First-principles data

VTaSe4 (P-6m2) by PBE+D3(BJ) → density of states within about 0.2 eV of the Fermi energy 0.577 states/eV per atom, spin polarization ratio near the Fermi energy -16.27 %, largest local magnetic moment (spin contribution) 0.926 μ_B
VMoN2 (P6_3/mmc), +1.6% biaxial strain in (0001), no Poisson relaxation by LAK → density of states within about 0.2 eV of the Fermi energy 0.295 states/eV per atom
Sc3NiBC3 (Cm) by r2SCAN meta-GGA → density of states within about 0.2 eV of the Fermi energy 0.356 states/eV per atom
Ru (Fm-3m) by AM05 → density of states within about 0.2 eV of the Fermi energy 1.036 states/eV per atom, average Fermi velocity 6.990 10⁵ m/s
Al (Fm-3m) by DFT (PBEsol) → density of states within about 0.2 eV of the Fermi energy 0.383 states/eV per atom, average Fermi velocity 14.96 10⁵ m/s, polycrystalline shear modulus in the Voigt-Reuss-Hill approximation 34.89 GPa, Hill-averaged Young's modulus 91.77 GPa, C11 121.9 GPa, C12 63.07 GPa; vs measured: shear modulus = 27 GPa (fcc), Young's modulus = 69 GPa (wire), C11 = 106.75 GPa (single crystal, 298 K), C12 = 62 GPa (fcc, single crystal, 298 K)
AuAg4In3 (P-6m2) by r2SCAN meta-GGA (remark: doubtful) → density of states within about 0.2 eV of the Fermi energy 0.335 states/eV per atom
TaCo (P-6m2) by DFT (PBE) → density of states within about 0.2 eV of the Fermi energy 1.355 states/eV per atom, average Fermi velocity 2.804 10⁵ m/s, spin polarization ratio near the Fermi energy -19.30 %, largest local magnetic moment (spin contribution) 0.751 μ_B
half-Heusler IrMnSb, (111) plane strained biaxially by +0.75% by WC → density of states within about 0.2 eV of the Fermi energy 0.434 states/eV per atom, average Fermi velocity 4.249 10⁵ m/s, spin polarization ratio near the Fermi energy 68.06 %, largest local magnetic moment (spin contribution) 3.154 μ_B